When a substitutional Mo dopant in cubic Ag (space group Fm-3m) is calculated with RPBE, the m_loc(Mo defect), sign relative to the total moment of the cell is 2.81 μB. We ran GGA-PBEsol on a substitutional Mo dopant in cubic Au (space group Fm-3m) and found that its m_loc(Mo defect), sign relative to the total moment of the cell is 1.27 μB.